Simulation summary

When the reaction BCl* + H* → HCl* + B* on Mo(321) is calculated with harmonic transition-state theory on r²SCAN+rVV10//rev-vdW-DF2 (remark: the same calculation in rev-vdW-DF2 missed its lab check on barriers; only an estimate, as no saddle converged), the log10(kf/s⁻¹) at 200 °C, per site at unit coverages is -20.2, the log10(kf/s⁻¹) at 300 °C, per site at unit coverages is -14.3, the log10(kf/s⁻¹) at 400 °C, per site at unit coverages is -10.1 and the log10 of the reverse rate coefficient in s⁻¹ per surface site at 300 °C, for unit coverages of the reacting species is 3.7.
When the reaction CH3OH* → CH2OH* + H* on Ru(0001) precovered with 1.9 (EtCp) per nm² (1.59 nm² cell) is calculated with harmonic transition-state theory on r²SCAN+rVV10//rev-vdW-DF2 (remark: the same calculation in rev-vdW-DF2 missed its lab check on clean surfaces' barriers), the log10 of the rate constant of the forward reaction in s⁻¹ at 200 °C is 5.7, the log10 of the rate constant of the forward reaction in s⁻¹ at 300 °C is 6.6, the log10 of the rate constant of the forward reaction in s⁻¹ at 400 °C is 7.3 and the log10 of the reverse rate coefficient in s⁻¹ per surface site at 300 °C, for unit coverages of the reacting species is 3.2.